Computed values

## O interstitial in amorphous InGaZnO4 (cooling rate 3 K/ps), at a site where it rests at charge 0 as a peroxide ion, with O bonded to Zn at 1.97 Å, Ga at 2.11 Å, In at 2.29 Å, and O bonded to Zn at 2.08 Å, Zn at 2.14 Å
HISS results
remark: a learned potential made the glass; not checked against measurements, and a related check on crystals missed; a single hole may be bound too weakly; one site in one model
Ec − ε(−/2−): 1.72 eV
ε(−/2−) − Ev: 1.77 eV

## hcp Ru (10-11)[1-210] symmetrical tilt grain boundary containing Ag, substitutional at Ru site, 1.52 solute atoms/nm²
PBEsol + Landauer transport results
remark: the same calculation in r2SCAN missed its lab check on pure metals' clean boundaries; may not be converged
additional specific resistance due to the solute: 0.138 fΩ m²
resistance-area product: 0.421 fΩ m²
mean reflection coefficient for electrons: 40.5 %
Landauer conductance per unit cross-sectional area: 0.9616 ×10¹⁵ S/m²